First-principles data

An ordered monolayer of the phosphonic acid C11H25O3P (R-PO(OH)2 → RPO3H* + H*, R = undecyl, H* on a surface anion) on unmodified HfO2(001) in the monoclinic phase (2.53 molecules per nm², 2 per cell) was studied in BEEF-vdW on rev-vdW-DF2 geometries (remark: this kind of calculation missed its lab check; such changes were mostly too negative; protons moved, so the layer isn't quite the equation's product; includes a rearrangement of the surface), where its coating-induced vacuum level shift without band bending equals -1.91 eV.

Within transition-state theory on RPBE//r2SCAN+rVV10, the etch step (*O)3TiF + HCl(g) → (*O)2TiClF···*OH (HCl adding across the Ti-O back bond; Ti in place of the reacting Si atom) on hydroxylated α-cristobalite SiO2(101) (4.9 OH/nm², single silanols) (1.63 nm² cell) (remark: r2SCAN+rVV10 missed its lab check on barriers) is found to have a log10(r/s⁻¹) for barrier crossing per vacant site from the gas at 1 Torr and 25 °C of -7.1, a log10(r/s⁻¹) for barrier crossing per vacant site from the gas at 1 Torr and 250 °C of -2.9, a log10(r/s⁻¹) for barrier crossing per vacant site from the gas at 1 Torr and 600 °C of -0.6 and a log10 of the rate constant in s⁻¹ for reaction from the adsorbed state at 25 °C of 1.0.